First-principles data

With r2SCAN-L, we obtain for tetragonal Ag<sub>4</sub>Zn<sub>3</sub> (No. 139) a D(E) averaged from about 0.2 eV below to about 0.2 eV above E<sub>F</sub> of 0.247 states/eV per atom.
With HSE06 hybrid DFT, we obtain for NaBaCdSb (F-43m) an E<sub>f</sub> of -0.6 eV/atom.